Simulation summary

Crystal & Space group & Case & Method & Result \\
\hline
2H-tin disulfide & P$\bar{3}$m1, No. 164 & +1.6% biaxial strain in the (0001) plane & r2SCAN+D3(BJ) & strain energy 5.829 meV/atom; average in-plane normal stress (+ tensile, − compressive) 2.414 GPa \\
magnesium oxide & - & +2.4% biaxial strain in the (001) plane & r2SCAN+D3(BJ) & strain energy 11.66 meV/atom; average in-plane normal stress (+ tensile, − compressive) 7.843 GPa \\
4H-Ag & P63/mmc & -3% biaxial strain in the (0001) plane & PET-OMat-S (machine-learned potential) & strain energy 17.01 meV/atom; average in-plane normal stress (+ tensile, − compressive) -5.545 GPa \\
TiSiC2 & P3m1 & -1% uniaxial strain along [1-100] & r²SCAN & strain energy 1.062 meV/atom; σ$_{uniaxial}$ (tensile > 0) -2.823 GPa \\
zinc-blende cadmium sulfide & - & -1.2% biaxial strain in the (001) plane & Stillinger-Weber (force field) & strain energy 2.733 meV/atom; average in-plane normal stress (+ tensile, − compressive) -1.494 GPa \\
β-cristobalite silica & I$\bar{4}$2d, No. 122 & -3% biaxial strain in the (110) plane & PET-OMAD-S (machine-learned potential) & strain energy 6.783 meV/atom; average in-plane normal stress (+ tensile, − compressive) -2.454 GPa \\
ordered ZnS$_{0.5}$Se$_{0.5}$ & P$\bar{4}$m2, No. 115 & +4.5% biaxial strain in the (001) plane, other dimensions held & PBE+D3(BJ) & strain energy 35.11 meV/atom; average in-plane normal stress (+ tensile, − compressive) 5.616 GPa \\
AlBNP & P3m1, No. 156 & -1.5% uniaxial strain along [1-100] & PET-MAD-S 1.6+D3(BJ) (machine-learned potential) & strain energy 2.821 meV/atom; σ$_{uniaxial}$ (tensile > 0) -5.286 GPa \\